Calculated properties

Calculations on Li_Ga–As_N in wurtzite GaN (S = 1/2 center, net charge -1, symmetry ~C3v) with DD-PBE0 on HSE06 geometries yield a total spin-up minus spin-down population of the As atoms of 0.45 electrons, a total spin-up minus spin-down population of the Ga atoms of 0.10 electrons, a total spin-up minus spin-down population of the Li atoms of 0.04 electrons and a total spin-up minus spin-down population of the N atoms of 0.41 electrons.

With PBEsol on HSE06 geometries, we obtain for B on Ga's site next to Ga on As's site in zinc-blende GaAs in F-43m (charge -1, spin 1/2, about Cs symmetry) a total spin-up minus spin-down population of the As atoms of 0.45 electrons, a total spin-up minus spin-down population of the B atoms of 0.00 electrons and a total spin-up minus spin-down population of the Ga atoms of 0.55 electrons.